* Sn3BaO4 in P-62c, hexagonal: r2SCAN for the defects, against the other code's G0W0 band edges p-type Fermi-level pinning energy relative to the G₀W₀ valence band maximum 0.79 eV, n-type dopability limit E_C − E_F (E_C from one-shot GW) 0.48 eV
* calcium metavanadate in C2/m, monoclinic: r2SCAN for the defects, against the other code's G0W0 band edges p-type Fermi-level pinning energy relative to the G₀W₀ valence band maximum 2.31 eV, n-type dopability limit E_C − E_F (E_C from one-shot GW) 0.73 eV
* monoclinic hafnia in P21/c, monoclinic: r2SCAN for the defects, against the other code's G0W0 band edges p-type Fermi-level pinning energy relative to the G₀W₀ valence band maximum 1.36 eV, n-type dopability limit E_C − E_F (E_C from one-shot GW) -0.04 eV
* CdNa2SiO4 in I-42m, tetragonal: r2SCAN for the defects, against the other code's G0W0 band edges p-type Fermi-level pinning energy relative to the G₀W₀ valence band maximum 2.28 eV, n-type dopability limit E_C − E_F (E_C from one-shot GW) 0.28 eV
* ordered Ge0.5Si0.5S2 in I-4, tetragonal: r2SCAN+rVV10 for the defects, against the other code's G0W0 band edges p-type Fermi-level pinning energy relative to the G₀W₀ valence band maximum 0.71 eV, n-type dopability limit E_C − E_F (E_C from one-shot GW) 0.32 eV
* V3GaO9 in C2/c, monoclinic: r2SCAN for the defects, against the other code's G0W0 band edges p-type Fermi-level pinning energy relative to the G₀W₀ valence band maximum 2.50 eV, n-type dopability limit E_C − E_F (E_C from one-shot GW) 0.56 eV
* GaGeO3 in P-31m, trigonal: r2SCAN for the defects, against the other code's G0W0 band edges p-type Fermi-level pinning energy relative to the G₀W₀ valence band maximum 3.01 eV, n-type dopability limit E_C − E_F (E_C from one-shot GW) 0.76 eV
* 4H-silicon carbide in P63mc, hexagonal: r2SCAN for the defects, against the other code's G0W0 band edges p-type Fermi-level pinning energy relative to the G₀W₀ valence band maximum -0.32 eV, n-type dopability limit E_C − E_F (E_C from one-shot GW) -1.29 eV
* SrO2 in Immm: r2SCAN for the defects, against the other code's G0W0 band edges p-type Fermi-level pinning energy relative to the G₀W₀ valence band maximum 0.52 eV
* LiNbO3-type lithium tantalate: r2SCAN for the defects, against the other code's G0W0 band edges p-type Fermi-level pinning energy relative to the G₀W₀ valence band maximum 2.39 eV, n-type dopability limit E_C − E_F (E_C from one-shot GW) 0.53 eV
* MgBaO2 in P3121, trigonal: r2SCAN for the defects, against the other code's G0W0 band edges p-type Fermi-level pinning energy relative to the G₀W₀ valence band maximum 1.07 eV, n-type dopability limit E_C − E_F (E_C from one-shot GW) -0.01 eV
* double perovskite BiLuSr2O6: r2SCAN for the defects, against the other code's G0W0 band edges p-type Fermi-level pinning energy relative to the G₀W₀ valence band maximum 1.52 eV, n-type dopability limit E_C − E_F (E_C from one-shot GW) 0.69 eV
* magnesium aluminum oxide spinel: r2SCAN for the defects, against the other code's G0W0 band edges p-type Fermi-level pinning energy relative to the G₀W₀ valence band maximum 3.52 eV, n-type dopability limit E_C − E_F (E_C from one-shot GW) 1.62 eV
* Au2MgF8 in P21/c, monoclinic: r2SCAN for the defects, against the other code's G0W0 band edges p-type Fermi-level pinning energy relative to the G₀W₀ valence band maximum 0.89 eV
* columbite-type Ti2ZrO6: r2SCAN for the defects, against the other code's G0W0 band edges p-type Fermi-level pinning energy relative to the G₀W₀ valence band maximum 1.75 eV, n-type dopability limit E_C − E_F (E_C from one-shot GW) 0.12 eV
* SbO5P in C2/c, monoclinic: r2SCAN for the defects, against the other code's G0W0 band edges p-type Fermi-level pinning energy relative to the G₀W₀ valence band maximum 1.99 eV, n-type dopability limit E_C − E_F (E_C from one-shot GW) -0.54 eV
* sodium hexatitanate in C2/m, monoclinic: r2SCAN for the defects, against the other code's G0W0 band edges p-type Fermi-level pinning energy relative to the G₀W₀ valence band maximum 2.29 eV, n-type dopability limit E_C − E_F (E_C from one-shot GW) 0.36 eV
* Rb2Ca(SeO3)2 in R-3m: r2SCAN for the defects, against the other code's G0W0 band edges p-type Fermi-level pinning energy relative to the G₀W₀ valence band maximum 1.37 eV, n-type dopability limit E_C − E_F (E_C from one-shot GW) 2.79 eV
* Mg3WN4 in Pmn21: r2SCAN for the defects, against the other code's G0W0 band edges p-type Fermi-level pinning energy relative to the G₀W₀ valence band maximum 1.41 eV, n-type dopability limit E_C − E_F (E_C from one-shot GW) 0.14 eV
* Ga2Sr3As4 in C2/c, monoclinic: r2SCAN for the defects, against the other code's G0W0 band edges p-type Fermi-level pinning energy relative to the G₀W₀ valence band maximum -0.05 eV, n-type dopability limit E_C − E_F (E_C from one-shot GW) -0.08 eV
* β-gallium(II) sulfide in P63/mmc, hexagonal: r2SCAN+rVV10 for the defects, against the other code's G0W0 band edges p-type Fermi-level pinning energy relative to the G₀W₀ valence band maximum 0.13 eV, n-type dopability limit E_C − E_F (E_C from one-shot GW) -0.47 eV
* CdBa2Se3 in Pnma, orthorhombic: r2SCAN+rVV10 for the defects, against the other code's G0W0 band edges p-type Fermi-level pinning energy relative to the G₀W₀ valence band maximum 0.40 eV, n-type dopability limit E_C − E_F (E_C from one-shot GW) 0.08 eV
* calcium indate in Fd-3m, cubic: r2SCAN for the defects, against the other code's G0W0 band edges p-type Fermi-level pinning energy relative to the G₀W₀ valence band maximum 2.52 eV, n-type dopability limit E_C − E_F (E_C from one-shot GW) -0.41 eV
* YAG (Y3Al5O12) in Ia-3d: r2SCAN for the defects, against the other code's G0W0 band edges p-type Fermi-level pinning energy relative to the G₀W₀ valence band maximum 1.66 eV, n-type dopability limit E_C − E_F (E_C from one-shot GW) 0.18 eV